DFT results

crystal & symmetry & case & functional & remark & result & experiment \\
\hline
TaTc & #221 & - & r2SCAN+rVV10 & - & heat of formation -0.6 eV/atom & - \\
RbZnSb & #194 & - & HSE & - & calculated minimum direct band gap 1.18 eV & - \\
V$_5$S$_4$ & #87 & - & GGA-PBE & - & rigidity modulus 82.2 GPa; elastic modulus (E) 205 GPa & - \\
sodium orthothiosilicate & #114 & - & r2SCAN+rVV10 & - & average volume per atom 22 Å^3/atom & - \\
Cs$_2$Fe$_2$AuO$_3$ & #155 & - & r²SCAN & - & net spin moment 0.0 μB per atom & - \\
CsMnSeS & #71 & - & r²SCAN & - & rigidity modulus 5 GPa; elastic modulus (E) 14 GPa & - \\
Ce$_2$OsIr$_3$Si$_4$ & #115 & - & GGA-PBE & - & rigidity modulus 106 GPa; elastic modulus (E) 260 GPa & - \\
Zr$_4$Fe$_6$Ge$_7$ & #229 & - & GGA-PBEsol & the magnetic order is undecided & largest local moment 0.80 μB; saturation magnetic polarisation J$_s$ 0.08 T; absolute DOS spin polarization at E$_F$ 26 %; magnetic energy difference ΔE = E$_{other}$ − E$_{FM}$ (lowest-energy other order) -2 meV per magnetic atom & - \\
RbSnF$_3$ & #160 & - & DD-r2SCANH with spin-orbit coupling & - & calculated energy gap 5.9 eV & - \\
Li$_2$CoFeO$_4$ & #10 & - & r²SCAN & - & heat of formation -1.8 eV/atom & - \\
TlZnCl3 & Cmcm & - & r²SCAN & - & heat of formation -1.3 eV/atom & - \\
Ra$_2$LaBiO$_6$ & #148 & - & GGA-PBEsol & - & net spin moment 0.0 μB per atom & - \\
ferric oxyhydroxide & #19 & - & r2SCAN+U & - & largest local moment 3.68 μB; saturation magnetic polarisation J$_s$ 0.00 T; magnetic energy difference ΔE = E$_{other}$ − E$_{FM}$ (lowest-energy other order) -288 meV per magnetic atom & FeO(OH) (α (goethite), Pnma): ordered moment = 4 μB (for Fe); FeO(OH) (goethite, Pnma): saturation magnetisation = 0.0025 T (weak parasitic ferromagnetism, approximate) \\
NeLaOBr & P4/nmm & - & r2SCAN+rVV10 & - & crystal density 4.56 g/cm3; energy relative to competing phases 41 meV per atom; cohesive energy 4.62 eV/atom & - \\
CsRb$_3$Cl$_4$ & #166 & - & r2SCAN+rVV10 & - & calculated minimum direct band gap 5.49 eV & - \\
CeNiIn2 & Cmcm & - & r²SCAN & - & heat of formation -0.5 eV/atom & - \\
Al$_3$SbTe$_6$ & #157 & - & r2SCAN+rVV10 & - & calculated smallest direct bandgap minus fundamental bandgap of an isolated layer 0.11 eV; ionisation energy of a free-standing layer 4.63 eV; vacuum level offset ΔE$_{vac}$ between the two sides of an isolated layer 0.18 eV; calculated ΔE$_g$ (free-standing 1L − bulk) 0.13 eV; areal magnetization of an isolated monolayer 0 μB per nm² & - \\
Cu$_2$FeF$_9$ & #164 & - & r2SCAN+U & - & average volume per atom 13 Å^3/atom & - \\
LaReSi & #129 & no spin & GGA-PBE & - & crystal density 9.04 g/cm3; cohesive energy 5.95 eV/atom; Fermi-level density of states 0.80 per eV per atom & - \\
trilithium hexafluoroaluminate & #148 & - & r²SCAN & - & heat of formation -3.5 eV/atom & Li3AlF6 (rhomb): formation enthalpy = -3376.5 kJ/mol (298 K) \\
LiMgF$_3$ & #161 & - & r²SCAN & - & calculated energy gap 8.8 eV & - \\
sodium tetrahydrogallate & #40 & - & HSE & - & calculated energy gap 6.1 eV & - \\
Fe$_3$Ti$_2$Nb$_2$O$_{12}$ & #12 & - & GGA-PBE & - & average volume per atom 11 Å^3/atom & - \\
Cd5(BO3)3F & Cm & - & r²SCAN & - & crystal density 5.82 g/cm3; energy relative to competing phases -5 meV per atom; cohesive energy 4.77 eV/atom & - \\